| formula | space group | system | theory | remark | result | expt. |
|---|---|---|---|---|---|---|
| In2PSb | R3m | S substituting for P, 14.3% S | PBE | - | cell parameter a 4.489 Å; lattice parameter c 21.80 Å; avg. dopant–NN distance (4 neighbors) 2.757 Å; relative change in volume per atom 1.270 % | - |
| monoclinic ordered W₀.₅Mo₀.₅Si₂ | C2/m | - | PET-OMAD-S (machine-learned potential) | - | K0 208 GPa | - |
| rhombohedral SnHfCdZnO₆ | R3 | - | PBEsol | - | V/N 12 A^3/atom | - |
| Zn3SSe2 | P3m1 | (11-20) surface, 4.0 Å film | PBE+D4 | - | ionization energy 5.9 eV | - |
| monoclinic Sn₂HfS₄Se₂ | Cm | - | HSE06 | - | theoretical band-gap energy 1.4 eV | - |
| α-stannous oxide | P4/nmm | isolated sheet, 2 ML | PBE+D3(BJ) | - | cleavage energy 0.6 J m-2 | - |
| trigonal SnGa₂CdO₆ | P3̄m1 | neutral Sn on the Ga site, 30-site supercell, all Δμ = 0 relative to the elemental phases | PBE | doubtful: it includes the strain energy of another functional's geometry | E_form 2.1 eV | - |
| L12 InAg₃(111) slab | - | 4.9-Å-thick slab | PET-OMAD-S (machine-learned potential) | - | specific surface energy 0.8 J m-2 | - |
| monoclinic TiCdCl₆ | C2 | isolated sheet, 1 layer thick | LDA | - | E_vac − E_CBM 6.0 eV | - |
| orthorhombic Ge₅C(100) slab | Imm2 | 3.8-Å-thick slab | RPBE | - | theoretical band-gap energy 0.7 eV | - |
| InAlN2 | I-42d | Pb substituting for In, 1 in 8 | r2SCAN | - | ΔE_sub 2.5 eV | - |
| In2GaAl2As5 | Cm | - | PBEsol | - | V/N 25 A^3/atom | - |
| orthorhombic AlGa₂P₂As(010) slab | Imm2 | 5.9-Å-thick slab | PBEsol | - | E_vac − E_CBM 5.1 eV | - |
| ZrSn2S6 | - | P substituting for S (next to 1 Sn and 2 Zr) in a sheet, 5.56% P | LDA | - | theoretical widest gap in the density of states around EF 0.417 eV; theoretical HOMO-LUMO gap 0.000 eV | - |
| tetragonal ordered Sc₀.₅Al₀.₅N(110) slab | P4/mmm | 8.6-Å-thick slab | LDA | - | ionization energy 3.9 eV | - |
| monoclinic MgH₄ZnO₄ | P2/m | isolated sheet, 2 ML | PBE+D3(BJ) | - | E_vac − E_CBM 1.3 eV | - |
| VCo2NiSi2 | Pmn21 | (100) surface, 7.3 Å film | PBE | - | electronic DOS in a window of about ±0.2 eV centered on the Fermi energy 0.723 states/eV per atom | - |
| monoclinic Ta₂AsPO₁₀ | C2 | - | PBEsol0 | doubtful: it includes the strain energy of another functional's geometry | E_mix (ref. TaPO₅ and TaAsO₅, both C2/c) 4.258 meV/atom | - |
| GeBiSbSe4 | - | sheet | PBEsol | - | cell parameter a 3.990 Å; mean nearest-neighbor separation 2.779 Å; vertical distance between the top and bottom atoms 10.39 Å; average bond length from Ge to its 3 closest atoms 2.620 Å | - |
| 4H-tin(IV) sulfide | P6₃mc | isolated sheet, 3 ML | SCAN | - | E_vac − E_CBM 5.4 eV | SnS2 (P-3m1): electron affinity 4.2 eV |
| NiZnSn2 | P-3m1 | (10-10) surface, 14.4 Å film | PBEsol | - | specific surface energy 1.0 J m-2 | - |
| orthorhombic VTa₄(010) slab | Fmmm | 6.9-Å-thick slab | MACE-MPA-0 (machine-learned potential) | - | specific surface energy 2.2 J m-2 | - |
| Rb2PtI6 | Fm-3m | neutral I vacancy, 36-atom cell, from the pure elements | PBEsol | doubtful | E_form 1.1 eV | - |
| Lu2Si2O7 | C2/m | (110) surface, 5.3 Å film | PBEsol | - | E_vac − E_CBM 2.9 eV | - |
| anatase hafnium dioxide(100) slab | I4₁/amd | 4.0-Å-thick slab | PBEsol | - | specific surface energy 1.0 J m-2 | - |
| rhombohedral NbZr₃C₄ | R3̄m | neutral Zr-site vacancy (site 2 of 2), simulation box of 32 atoms | PBE | - | electronic DOS in a window of about ±0.4 eV centered on the Fermi energy 0.320 states/eV per atom | - |
| monoclinic Ni₃P₂Cl₂ | C2/m | - | PBE | - | electronic DOS in a window of about ±0.2 eV centered on the Fermi energy 0.477 states/eV per atom; isotropic shear modulus μ (Hill approximation) 31.77 GPa; Young's modulus (Voigt–Reuss–Hill average) 84.21 GPa; Poisson's ratio from the Hill-averaged bulk and shear moduli 0.325; vL (polycrystal) 5.070 km s⁻¹; aggregate shear-wave velocity VS 2.579 km s⁻¹ | - |
| monoclinic BiSbS₃ | Cm | - | PBE+D3(BJ) | - | cell parameter a 6.849 Å; unit-cell parameter b 11.86 Å; lattice parameter c 9.371 Å; ρ 5.764 g/cc; mean nearest-neighbor separation 2.700 Å; lattice parameter β (conventional cell) 104.1 deg | - |
| chalcopyrite CdGeAs2 | I-42d | (110) surface, 4.2 Å film | MACE-MPA-0 (machine-learned potential) | - | specific surface energy 0.4 J m-2 | - |
| tetragonal CdBaSbF(100) slab | P4/nmm | 6.8-Å-thick slab | r2SCAN | - | mean nearest-neighbor separation 2.696 Å; z_max − z_min of the slab's atomic positions 5.163 Å; shortest nearest-neighbor distance 2.530 Å | - |
| gamma-pentatantalum trisilicide | - | neutral N in an interstitial position, 32-atom supercell, Ta-rich conditions | PBE | doubtful: it includes the strain energy of another functional's geometry | E_form -3.5 eV | - |
| aluminium nitride | - | thin film exposing the (110) face, approx. thickness 9 Å, Ga instead of the outermost Al | PBE+D3 | - | E_vac − E_CBM 4.2 eV | - |